Computed values

Crystal  Symmetry  System  Functional  Remark  Result
diamond cubic Si  Fd-3m  interstitial H, charge -1  GGA-PBEsol  from a small supercell, whose images affect the defect strongly  distance from H to Si (the 8th to 10th nearest Si) 2.87 Å; stretching force constant between H and Si (the 8th to 10th nearest Si) 0.2 eV/Å²
3C-SiC  -  H_C, neutral, 1 unpaired electron, H relaxed off the site  GGA-PBEsol  from a small supercell, whose images affect the defect strongly  distance from H to Si (the 2 nearest Si among the neighbors of H and of its starting site) 1.64 Å; stretching force constant between H and Si (the 2 nearest Si among the neighbors of H and of its starting site) 3.2 eV/Å²; distance from H to Si (the 3rd to 4th nearest Si among the neighbors of H and of its starting site) 2.53 Å; stretching force constant between H and Si (the 3rd to 4th nearest Si among the neighbors of H and of its starting site) 0.7 eV/Å²